monoclinic zirconia, substitutional As impurity at the O site, oxygen site having 3 zirconium neighbours, mean distance 2.09 Å, excess of spin-up over spin-down worth 1 μB at charge +6 and 0 μB at charge +5, charge +5 relaxed to a metastable form
functional: HSE06 hybrid DFT
remark: it has rearranged away from the named sites; one charge is never the lowest (negative U); an unsure charge correction; such barriers missed their lab check, and real ones can be far lower
classical electron-capture energy barrier from the crossing of the configuration-coordinate curves, initial charge +6: 1.70 eV
Marcus barrier for conduction-band electron capture by the +6 charge state: 1.38 eV